Calculated properties

| crystal | space group | system | method | result |
|---|---|---|---|---|
| CoNaC4O4 | I-4m2 | - | PET-OMat-S (machine-learned potential) | bulk modulus 17 GPa |
| Sn2PdBa | Pnma | - | MGGAC | density of states within about 0.4 eV of the Fermi level 0.393 states/eV per atom |
| Mg4SrBa3 | P4/mmm | - | r2SCAN+D3(BJ) | computed band gap 0.00 eV |
| CuCo2Nb3 | P4/mmm | - | MACE-MPA-0 (machine-learned potential) | formation energy -0.03 eV/atom |
| Hg3Pt3La2 | Amm2 | biaxially strained by -2.4% in the (001) plane | r2SCAN | lattice constant a 4.463 Å; lattice constant b 6.020 Å; lattice constant c 13.61 Å; density 13.30 g/cm³; mean distance to the nearest neighbour 2.865 Å; shortest distance from Pt to its first shell of neighbours 2.780 Å |
| Al5Ni2Ru3 | P2/m | - | r2SCAN | shortest distance from Ni to its first shell of neighbours 2.511 Å; longest distance from Ni to its first shell of neighbours 3.022 Å |
| Ca2SnTe3 | P-3m1 | - | r2SCAN | elastic constant C13 29.23 GPa; elastic constant C33 67.11 GPa; elastic constant C44 35.01 GPa; Poisson's ratio (Hill average) 0.241; longitudinal speed of sound in a polycrystal 3.911 km/s; transverse speed of sound in a polycrystal 2.286 km/s |
| Y2Si2O7 | P21/m | -0.5% biaxial strain in the (010) plane | r2SCAN | mean electron effective mass 0.49 m_e |